DFT results

LuAgV$_{4}$O$_{12}$ [P$\bar{1}$], ε$_{biax}$ = +1% in the (001) plane | PBEsol | unit cell dimension a: 5.620 Å | lattice parameter b: 7.167 Å | c-axis length: 7.126 Å | D$_{calc}$: 4.225 g/cm³ | mean NN distance: 1.762 Å | shortest center-to-vertex distance in the O coordination polyhedron: 1.617 Å